1. gadolinium vanadium oxide Gd2V2O7 (space group P-1), neutral vacant Gd site (site 2 of 2), 44-atom cell: PBEsol (remark: not the ground state) cell spin magnetic moment 54 μ_B, largest on-site spin moment 6.861 μ_B